Computed values

PBE gives LaFe3Sn6 in Pmmn, No. 59 a volume of 21 Å³/atom.
HSE12s predicts that ordered Ga0.2In0.8As0.2Sb0.8 in Cm, No. 8 has a calculated band gap of 0.3 eV.